Simulation summary

## HfCp2(NH) adsorbed on Hf/N-terminated HfN(100)
rev-vdW-DF2 results
remark: an adsorbate's ring lies on the surface, and has nearly left its metal
shortest bond from adsorbate Hf to surface N: 2.22 Å
shortest bond from adsorbate Hf to surface Hf: 3.03 Å
shortest bond from adsorbate C to surface Hf: 2.38 Å
shortest bond from adsorbate N to surface Hf: 2.12 Å
longest Hf-C bond length within the adsorbate: 2.53 Å
Hf-H bond length within the adsorbate: 2.06 Å

## Hf(NEtMe)4 adsorbed on bare GaN(10-10), coverage 0.55 per nm², intact
r²SCAN+rVV10 results
remark: partly dissociated, with a bond stretched by over 18%
shortest bond from adsorbate Hf to surface N: 2.15 Å
shortest bond from adsorbate N to surface Ga: 1.98 Å
largest change in Hf-N bond length on adsorption: 0.369 Å
largest change in C-N bond length on adsorption: 0.047 Å
largest change in C-H bond length on adsorption: -0.013 Å